compound; space group; system; theory; quadrupole coupling eQVzz/h of ⁶⁹Ga [MHz]; net spin on the atom (in its Voronoi cell) [electrons]
wurtzite GaN; P63mc; B on Ga's site next to Sc on Ga's site, charge +1, spin 1/2, about Cs symmetry, nucleus: Ga with 4 N at 1.92 to 1.94 Å, 1.94 Å from the atom with the most spin, mean of 2 alike; r2SCAN on HSE06 geometries; 11.9; -0.006